Calculated properties

MACE-MPA-0 (machine-learned potential) run on ZnCoTe2O6 in #14 finished: bulk modulus = 95 GPa
DFT (r2SCAN) run on PtAu4Ag in Cmc21, (010) surface, 7.4 Å film (remark: doubtful: the cells may differ in a second way, such as a distortion that only some of them made, so their differences needn't come from the stated change) finished: distance between the film's outermost nuclei = 5.762 Å
hybrid DFT (HSE06) run on L12 Ni3Ge, silicon substitutional on nickel, 1 in every 24 substituted finished: density of states within about 0.4 eV of the Fermi level = 0.337 states/eV per atom
DFT (PBEsol) run on CuC4N2H4Cl2, zinc substitutional on copper in a sheet, 1 in every 4 substituted finished: ionization energy = 5.40 eV
DFT (r2SCAN) run on ordered In0.75Al0.25N in #25, neutral lithium at an interstitial site, calculated in a cell of 32 atoms finished: largest shift of a host atom = 0.129 Å
DFT (PBEsol) run on Pt3Ni7 in #12 finished: formation energy = -0.06 eV per atom; vs measured: Pt0.3Ni0.7 (alloy, Fm-3m): formation enthalpy = -7.811 kJ/mol (298 K, solid solution, from solid Pt and Ni)
TASK run on Ta2WMn in P4/mmm, (110) surface, 6.6 Å film finished: magnetic moment = 0.49 μB per atom
DFT (PBEsol) run on PdSnF6 in #163, chromium substitutional on palladium, 1 in every 6 substituted finished: substitution energy = -7.37 eV
DFT (PBEsol) run on BaCrS2(1 0 0) surface in #129, 4.5 Å thin film finished: magnetic moment = 1.00 μB per atom
DFT (r2SCAN) run on HfMo2Ga2(1 0 1) surface in #127, 10.6 Å thin film finished: surface energy = 2.44 J/m²
hybrid DFT (HSE06) run on Zn3Ga2Se6 in #146, boron substitutional on zinc, 1 in every 9 substituted finished: theoretical widest gap near the Fermi level = 1.891 eV, theoretical gap between filled and empty levels = 0.000 eV
DFT (PBEsol) run on FeCoNi in Pnma finished: longitudinal speed of sound in a polycrystal = 6.025 km/s, transverse speed of sound in a polycrystal = 3.015 km/s, elastic Debye temperature = 458.0 K
PET-MAD-S 1.6 (machine-learned potential) run on Ti2TaAl9 in Fmmm, neutral Ti vacancy, 36-atom cell, from the pure elements finished: formation energy = 2.75 eV
DFT (r2SCAN) run on CaAl2O4 in #11 finished: onset of strong absorption (10 per μm) = 6.437 eV, reflectance at 589 nm = 7.555 %, refractive index at 589 nm = 1.758, extinction coefficient at 589 nm = 0.000, refractive index at 193 nm = 2.161, extinction coefficient at 193 nm = 0.140; vs measured: CaAl2O4 (P21/c): refractive index = 1.643 (at 589 nm)
DFT (PBEsol) run on CsTe2O6 in #227, neutral oxygen vacancy, calculated in a cell of 36 atoms finished: density of states within about 0.4 eV of the Fermi level = 0.057 states/eV per atom
DFT (r2SCAN) run on HfNb2VC4 in I4/mmm finished: lattice constant a = 4.465 Å, lattice constant c = 8.855 Å